Computed values

| formula | symmetry | case | theory | remark | result |
|---|---|---|---|---|---|
| HfO2 | Pca21 | F on O's site next to F on O's site, charge -1, spin 1/2, on the O site with 3 Hf at a mean 2.10 Å and the O site with 4 Hf at a mean 2.18 Å, about C1 symmetry, nucleus: F with 3 Hf at 2.12 to 2.30 Å, 1 F at 2.24 Å and 2 O at 2.32 to 2.43 Å, part of the defect, 3.28 Å from the atom with the most spin | hybrid DFT (HSE06) | this charge is never the stable one; the electron may be partly the host's own; in a test radical the isotropic part was over 25% off the all-electron value | a_iso(¹⁹F) 71.5 MHz; anisotropic hf coupling A_aniso of ¹⁹F (A∥ = A_iso + 2A_aniso) 11.4 MHz |
| corundum (Al2O3) | - | nearest-neighbor F_O–N_O pair, charge -1, spin 1/2, about C1 symmetry, nucleus: F with 3 Al at 1.75 to 2.10 Å, part of the defect, 2.41 Å from the atom with the most spin | hybrid DFT (HSE06) | this charge is never the stable one; in a test radical the isotropic part was over 25% off the all-electron value | a_iso(¹⁹F) 1853 MHz; anisotropic hf coupling A_aniso of ¹⁹F (A∥ = A_iso + 2A_aniso) 95.3 MHz |
| A-La2O3 | - | nearest-neighbor Al_La–F_O pair, charge 0, spin 1/2, on the O site with 6 La at a mean 2.73 Å, about C1 symmetry, nucleus: F with 5 La at 2.56 to 2.91 Å and 1 O at 2.94 Å, part of the defect, 2.72 Å from the atom with the most spin | r2SCAN on HSE06 geometries | the cell is far too small for this state; in a test radical the isotropic part was over 25% off the all-electron value | a_iso(¹⁹F) 6.65 MHz; anisotropic hf coupling A_aniso of ¹⁹F (A∥ = A_iso + 2A_aniso) 0.49 MHz |
| bixbyite In2O3 | Ia-3 | F on O's site next to Zn on In's site, charge +1, spin 1/2, on the In site with 6 O at a mean 2.19 Å, about C1 symmetry, nucleus: F with 3 In at 2.18 to 2.35 Å, part of the defect, 3.65 Å from the atom with the most spin | r2SCAN on HSE06 geometries | in a test radical the isotropic part was over 25% off the all-electron value | a_iso(¹⁹F) -8.31 MHz; anisotropic hf coupling A_aniso of ¹⁹F (A∥ = A_iso + 2A_aniso) -0.22 MHz |
| monoclinic ZrO2 | P21/c | C on O's site next to F on O's site, charge 0, spin 1/2, on the O site with 4 Zr at a mean 2.21 Å and the O site with 3 Zr at a mean 2.09 Å, about C1 symmetry, nucleus: F with 3 Zr at 2.12 to 2.35 Å, part of the defect, 2.64 Å from the atom with the most spin | DD-PBE0 on HSE06 geometries | this charge is never the stable one | a_iso(¹⁹F) -9.89 MHz; anisotropic hf coupling A_aniso of ¹⁹F (A∥ = A_iso + 2A_aniso) 4.36 MHz; atomic spin population (Voronoi partitioning) 0.001 electrons |
| ordered Hf0.5Zr0.5O2 | Pc, no. 7 | nearest-neighbor F_O–Y_Zr pair, polar orthorhombic phase, Hf and Zr in alternate (001) planes, charge -1, spin 1/2, on the O site with 1 Hf and 2 Zr at a mean 2.11 Å, about C1 symmetry, nucleus: F with 1 Zr at 2.19 Å, 1 Hf at 2.21 Å and 1 Y at 2.34 Å, part of the defect, 2.19 Å from the atom with the most spin | hybrid DFT (HSE06) | this charge is never the stable one; in a test radical the isotropic part was over 25% off the all-electron value | a_iso(¹⁹F) -4.79 MHz; anisotropic hf coupling A_aniso of ¹⁹F (A∥ = A_iso + 2A_aniso) 9.71 MHz |